Computed values

Compound; Space group; lab value; Functional; Result
chalcopyrite copper gallium sulfide; -; band gap = 2.4 eV (chalcopyrite, 300 K), band gap = 2.53 eV (chalcopyrite, 298 K, direct), density = 4.2 g/cm³ (gallite); HSE06; "calculated Eg (direct) 2.15 eV; calculated E_gap with SO coupling 2.14 eV; calculated density 4.32 g/cc; decomposition energy (negative if stable) -103 meV atom⁻¹"
HoErOs2B4; P21/m; -; r²SCAN+rVV10; average volume per atom 12 Å^3/atom